Calculated properties

[DFT (r2SCAN)] Cs₃TbF₆ (space group Fm3̄m): ΔE(VB1–VB2) = 0.00 eV
[hybrid DFT (HSE06)] TlAuBr₃ (space group Cmc2₁): calculated energy band gap = 0.0 eV